compound & space group & system & theory & remark & result & experimental value \\
\hline
4M-YSeF & - & substitutional S impurity at the F site, site 2e at 1.02 0.25 0.55, in the growth that favours it most & r2SCAN with HSE06 band edges & - & defect formation energy at mid-gap 0.87 eV & - \\
perovskite KMgF3 & Pm-3m & antisite Mg on the K sublattice & r2SCAN with HSE06 band edges & - & unpaired-spin count for q = +1 0.00; unpaired-spin count for q = 0 1; unpaired-spin count for q = -1 0.00 & - \\
rhombohedral MgHgS2 & R3m & (10-14) surface, terminated by a half layer of MgHg over S, from the bulk band edges & DFT-HSE06 & - & ionization potential (IP) 6.85 eV & - \\
scheelite-type CaMoO4 & I41/a & antisite Mo on the Ca sublattice, in the growth that favours it most & r2SCAN with HSE06 band edges & further charges may be stable & defect formation energy at the valence band maximum (q = +4) -6.66 eV; defect formation energy at the valence band maximum (q = +3) -5.45 eV; defect formation energy at the valence band maximum (q = +2) -3.48 eV; defect formation energy at the valence band maximum (q = +1) -0.69 eV; defect formation energy at the valence band maximum (q = 0) 3.29 eV; defect formation energy at the valence band maximum (q = -2) 12.89 eV & - \\
orthorhombic Cu2ZnSnS4 & Pmn21 & (110) surface, terminated by S over Zn, from the bulk band edges & DFT-r2SCAN & - & ionization potential (IP) 4.90 eV & Cu2ZnSnS4 (I-4): ionisation energy = 5.28 eV (single crystal, XPS) \\
hexagonal Fe2Si & P-62m & (11-21) surface, terminated by 2 Si over 2 Fe and, on the other side, terminated by FeSi over 3 Fe & DFT-r2SCAN & - & average surface formation energy 1.86 J/m²; isotropic part of the mean tensile surface stress 1.6 N/m & - \\
scheelite-type YVO4 & I41/a & (112) surface, ending in O over O, from the bulk band edges & DFT-r2SCAN & - & E_vac − E_CBM 4.43 eV & - \\
rhombohedral Ba4ZrO6 & R-3c & (01-12) surface, terminated by a half layer of Ba over O, from the bulk band edges & DFT-r2SCAN & - & ionization potential (IP) 3.10 eV & - \\